Simulation summary

Compound & System & Theory & Remark & Result \\
\hline
H abstraction from Si$_{2}$H$_{6}$* forming SiH$_{3}$SiH$_{2}$* and H* on Rh(211) functionalized with 1.7 acac per nm² & 1.78 nm² cell, acac: acetylacetonate & r²SCAN+rVV10//rev-vdW-DF2 & the same calculation in rev-vdW-DF2 missed its lab check on clean surfaces' barriers; it may split as it lands; only an estimate, as no saddle converged; the slab's lower magnetic state isn't used & transition-state energy relative to the adsorbed reactant 1.83 eV \\
reaction Ru(C2H5)Cp(CO)2* → Ru(C2H5)Cp(CO)* + CO* on Ru(0001) precovered with 5.0 O per nm² & slab cell with a surface area of 1.59 nm² & r²SCAN+rVV10//rev-vdW-DF2 & the same calculation in rev-vdW-DF2 missed its lab check on clean surfaces' barriers & transition-state energy relative to the adsorbed reactant 0.07 eV; E$_{TS}$ − E(gas-phase reactant) -2.60 eV; transition-state energy relative to that on the clean surface, both referenced to the gas phase 0.57 eV \\
the reaction Ir(acac)(CO)2* → Ir(acac)(CO)* + CO* on Ir(211) precovered with 7.7 NH per nm² & 1.82 nm² cell, acac: acetylacetonate & optB88-vdW//rev-vdW-DF2 & the same calculation in rev-vdW-DF2 missed its lab check on clean surfaces' barriers; it may split as it lands; the barrier may be far too high, as the path may not begin at the reactant's lowest pose; the surface itself rearranges; the layer rearranges into a higher form than its reference, and a lower one may exist & transition-state energy relative to the adsorbed reactant 0.61 eV \\
reaction AlCpI* → Al(Cp)* + I* on Al-terminated NiAl(100) & - & RPBE//rev-vdW-DF2 & an adsorbate's ring lies on the surface, and has nearly left its metal & transition-state energy relative to the adsorbed reactant 0.14 eV \\
surface reaction HCOOH_ads → CHOH_ads + O_ads on Mo(110) with 1.8 × 10¹⁴ cm⁻² of preadsorbed CH$_{2}$CHCHCH$_{2}$ & slab cell with a surface area of 1.12 nm² & r²SCAN+rVV10//rev-vdW-DF2 & the same calculation in rev-vdW-DF2 missed its lab check on clean surfaces' barriers; the layer has a lower arrangement that the search missed; the barrier may be too high, as the path starts above the reactants' lowest state & transition-state energy relative to the adsorbed reactant 0.47 eV; E$_{TS}$ − E(separately adsorbed products) 1.84 eV; transition-state energy relative to that on the clean surface, both referenced to the gas phase 0.15 eV \\
reaction AlH(CH3)2* → AlH(CH3)* + CH3* on Al-terminated RuAl(100) precovered with 1.9 chd per nm² & 1.61 nm² cell, chd: 1,3-cyclohexadiene & r²SCAN+rVV10//rev-vdW-DF2 & the same calculation in rev-vdW-DF2 missed its lab check on clean surfaces' barriers & transition-state energy relative to the adsorbed reactant 1.19 eV; E$_{TS}$ − E(separately adsorbed products) 0.52 eV; E$_{TS}$ − E(gas-phase reactant) -1.14 eV \\
elementary step Si$_{3}$H$_{8}$* → SiH$_{3}$SiH$_{2}$SiH$_{2}$* + H* on the Si termination of tetragonal WSi$_{2}$(112) at 8.0 nm⁻² Cl precoverage & slab cell with a surface area of 1.24 nm² & RPBE//rev-vdW-DF2 & the surface itself rearranges; the layer rearranges into a lower form than its reference; the layer has a lower arrangement that the search missed; counts from the reactant's rearranged layer; the top may be too high, as its layer is in a higher form than the reactant's; may include a further rebuilding of the surface; the reactant is unbound in this method, so this means little & transition-state energy relative to the adsorbed reactant 1.51 eV \\